compound & symmetry & system & method & substitutional energy [eV] \\
\hline
PtTe2 & P-3m1 & As substituting for Te, 1 in 18 & PET-OMAD-S (machine-learned potential) & 0.3 \\
hafnium zirconium niobium nitride Hf$_3$ZrNb$_4$N$_8$ & P$\bar{6}$m2 & B at the N position (next to 3 Hf and 3 Nb), 1/16 substitution & r²SCAN & 2.1 \\